First-principles data

vdW-DF-cx predicts that BaF6Si (Fm-3m, cubic) has a softest optical mode frequency at q = 0 (negative if unstable) of -61.10 cm^-1.
r²SCAN predicts that F2IK (P6_3/mmc, hexagonal) (-3% equibiaxial strain in (10-10)) has a softest optical mode frequency at q = 0 (negative if unstable) of -38.95 cm^-1.
SOGGA11 gives MgPdScSn (F-43m, cubic) a softest optical mode frequency at q = 0 (negative if unstable) of -38.62 cm^-1.
HSEsol gives Y2Ag2Ga (Cmmm) a softest optical mode frequency at q = 0 (negative if unstable) of 63.89 cm^-1.
r²SCAN gives In2MgO4 (Cmcm, orthorhombic) a softest optical mode frequency at q = 0 (negative if unstable) of -71.23 cm^-1, an average high-frequency dielectric constant of 4.200 and a n∞ (orientational average) of 2.050.
r²SCAN gives GeO7Sc2Sn (Cm, monoclinic) a softest optical mode frequency at q = 0 (negative if unstable) of 52.86 cm^-1, an average high-frequency dielectric constant of 3.635 and a n∞ (orientational average) of 1.907.
rigid-ion Morse (force field) gives K2NiF4-type Ba2O4Sn (applied [001]–[100] shear of +4.5%) a softest optical mode frequency at q = 0 (negative if unstable) of 86.40 cm^-1.
PBEsol gives Ga4AlP4As (Imm2) (+1.6% biaxial strain in the (010) plane, other dimensions held) a softest optical mode frequency at q = 0 (negative if unstable) of 67.50 cm^-1.
HSE06 gives Pb6CdSTe6 (R3m) (-0.75% biaxial strain in the (0001) plane) a softest optical mode frequency at q = 0 (negative if unstable) of 19.24 cm^-1.
PET-OMat-S (machine-learned potential) gives In5N2P2Sb (R3m, rhombohedral) a softest optical mode frequency at q = 0 (negative if unstable) of 26.70 cm^-1.
PBEsol predicts that TiTaWAl (Pmmm) has a softest optical mode frequency at q = 0 (negative if unstable) of 108.7 cm^-1.
GFN1-xTB (tight binding) gives S2Se2TiW (P-6m2, hexagonal) (at the lattice parameters of WNbS2Se2) a softest optical mode frequency at q = 0 (negative if unstable) of 17.79 cm^-1.
PBEsol gives Fe2ILiO6 (R3, rhombohedral) a softest optical mode frequency at q = 0 (negative if unstable) of 125.5 cm^-1.
r²SCAN gives CGeSi8 (R3m, rhombohedral) (+0.5% equibiaxial strain in (10-10)) a softest optical mode frequency at q = 0 (negative if unstable) of 75.68 cm^-1.
HSE06 predicts that Au2Cl3Na (I4/mmm, tetragonal) (remark: doubtful: it relaxed to a cell whose proportions differ from the given one's by over 8%) has a softest optical mode frequency at q = 0 (negative if unstable) of -94.77 cm^-1.
PET-MAD-S 1.6 (machine-learned potential) predicts that Au2Cl6Ra (Immm, orthorhombic) has a softest optical mode frequency at q = 0 (negative if unstable) of 10.38 cm^-1.
PBEsol gives BaPbS2 (Pm, monoclinic) a softest optical mode frequency at q = 0 (negative if unstable) of 49.08 cm^-1.
r²SCAN gives Ag2GeS3 (Cc, monoclinic) (-1% equibiaxial strain in (010)) a softest optical mode frequency at q = 0 (negative if unstable) of 16.78 cm^-1.
PBEsol gives Hg2Zn3S5 (R3m) a softest optical mode frequency at q = 0 (negative if unstable) of 20.71 cm^-1, a lattice thermal conductivity κ⊥ (normal to c) at 300 K of 2.058 W/(m·K) and an isotopically pure lattice thermal conductivity κ_pure at 300 K, averaged over x, y and z of 1.562 W/(m·K).
PBEsol predicts that As2Ga4InP3 (R3m, rhombohedral) (ε_[11-20] = +0.5%, uniaxial) has a softest optical mode frequency at q = 0 (negative if unstable) of 42.29 cm^-1.
r²SCAN gives Ac2O4Zn (I4/mmm, tetragonal) a softest optical mode frequency at q = 0 (negative if unstable) of 57.15 cm^-1.
PET-OMat-S (machine-learned potential) predicts that Sc2SiTe (R-3m) (+2% biaxial strain in the (10-10) plane) has a softest optical mode frequency at q = 0 (negative if unstable) of 121.1 cm^-1.
PBEsol+D3 gives H (Pa-3, cubic) (P = 3 GPa) a softest optical mode frequency at q = 0 (negative if unstable) of 130.2 cm^-1.
PBEsol predicts that Al2As2InN (P3m1, trigonal) has a softest optical mode frequency at q = 0 (negative if unstable) of 52.16 cm^-1.